First-principles data

Cu (Fm-3m), In substituting for Cu, 1 in 27
functional: r2SCAN
density of states within about 0.4 eV of the Fermi level: 0.266 states/eV per atom

TiW5PtAl (Pmm2)
functional: r2SCAN
elastic Debye temperature: 352.9 K

La2Pd6Sn(10-11) surface (P-3m1), 15.4 Å film
functional: PET-OMAD-S (machine-learned potential)
surface energy: 1.19 J/m2

Ag5In2Sn2(001) surface (P-1), 11.2 Å film
functional: PBEsol
density of states within about 0.2 eV of the Fermi level: 0.323 states/eV per atom

Nb2Co2In(101) surface (P4/mbm), 5.6 Å film
functional: MACE-MPA-0 (machine-learned potential)
surface energy: 1.95 J/m2

YZrN2 (R-3m), Ti(Zr), 1 in 7
functional: WC
density of states within about 0.4 eV of the Fermi level: 0.247 states/eV per atom

EuFCl(100) surface (P4/nmm), 4.0 Å film
functional: r2SCAN
ionization energy: 3.17 eV

TaFe(110) surface (Pm-3m), 8.6 Å film
functional: PBEsol+DMFT
computed band gap: 0.00 eV